DFT results

Crystal	Case	Method	Average displacement of the anions with respect to the cations [Å]	Mean effective charge of an anion over its switching displacement [e]
polar Pca2₁ phase of ZrO$_2$ with 3.12 cat.% Zn and compensating vacancies on 1.56% of O sites	unstressed, one Zr$_{31}$ZnO$_{63}$ SQS, uniform polarization inversion, polar → tetragonal → reversed polar	r²SCAN+rVV10	0.535	-1.97